Calculated properties

When tetraindium triselenide [Pnnm, no. 58] is calculated with HSE06, the volume per atom is 28.9 Å³ per atom.